Calculated properties

According to r2SCAN+rVV10, the etch step (*O)3SiF + COF2(g) → (*O)2SiF2 + *OCOF (COF2 breaking the Si-O back bond) on a-SiO2 with F at an areal density of 4.1 × 10¹⁴ cm⁻² (central Si with r(Si–F) = 1.56 Å and r(Si–O) = 1.61, 1.62, 1.64 Å before reaction, scissile bond 1.64 Å, A_cell = 1.45 nm²) (remark: one patch of a glass that a learned potential made; one site of one small amorphous model; the surface is metastable, as it has a lower form) has a zero-point contribution to the activation barrier measured from the adsorbed reactant of -0.03 eV, a ZPE correction to ETS (referenced to the separated reactants) of 0.00 eV, a ΔE_ZPE of adsorption into the pre-reaction state of 0.03 eV and a ZPE correction to the reaction energy (separated reactants → product) of 0.03 eV.
At the r2SCAN+rVV10 level, the etch step (*Ge)SiI3 + HCl(g) → *GeH + SiI3Cl(g) (HCl breaking the last Si-Ge back bond) on Ge(111), with one H on each top Ge atom (1.25 nm² cell) shows a zero-point contribution to the activation barrier measured from the adsorbed reactant of -0.08 eV, a ZPE correction to ETS (referenced to the separated reactants) of -0.05 eV, a ΔE_ZPE of adsorption into the pre-reaction state of 0.03 eV and a vibrational zero-point energy of the separated products relative to that of the separated reactants of 0.04 eV.
According to r2SCAN+rVV10, the reaction GeH3C4H9(g) → GeH2C4H9* + H* (dissociative adsorption) at neighbouring atoms of two dimers in one row (bare Si and bare Si) on (2×1) Si(001) at zero adsorbate coverage (cell area 2.36 nm²) has a zero-point vibrational energy (ZPVE) correction to the barrier from the adsorbed state of -0.05 eV, a ΔZPE‡ relative to the separated reactants of -0.06 eV and a change in zero-point energy upon adsorption, before any reaction of -0.01 eV.
According to r2SCAN+rVV10, the etch step *OH + *OH → *O + H2O(g) (H2O forming from OH and a neighbouring OH; once the site has reacted with 2 HF) on bare (1-102) surface of α-Al2O3 (cell area 1.22 nm²) (remark: the initial surface may have a lower form) has a ZPE correction to Ea of -0.12 eV and a ΔE_ZPE to the separated products of -0.16 eV.
At the r2SCAN+rVV10 level, the reaction ZnEt2 → ZnEt* + Et* (dissociative adsorption) on monoclinic HfO2(-111), bare (cell area 1.31 nm²) shows a zero-point vibrational energy (ZPVE) correction to the barrier from the adsorbed state of 0.01 eV, a ΔZPE‡ relative to the separated reactants of 0.00 eV, a change in zero-point energy upon adsorption, before any reaction of -0.01 eV and a zero-point correction to the reaction energy from the separated reactants to the product of 0.00 eV.